First-principles data

* gallium(III) nitride (GaN), complex formed by Be incorporated on the Ga sublattice and Be incorporated on the Ga sublattice, charge -1, spin 1/2, about Cs symmetry, nucleus: Ga with 4 N at 1.93 to 1.96 Å, 1.94 Å from the atom with the most spin, mean of 2 alike: HSE06 (remark: the isotropic part lacks core polarization) gallium-69 contact hyperfine constant -108 MHz, b(⁶⁹Ga) (axial hf term, A∥ = a + 2b) 1.49 MHz
* zinc-blende GaAs (F-43m), B on Ga's site next to Ga on As's site, charge -1, spin 1/2, about Cs symmetry, nucleus: Ga with 4 As at 2.46 to 2.47 Å, 6.21 Å from the atom with the most spin, mean of 2 alike: HSE06 (remark: the isotropic part lacks core polarization) gallium-69 contact hyperfine constant 51.8 MHz, b(⁶⁹Ga) (axial hf term, A∥ = a + 2b) 7.28 MHz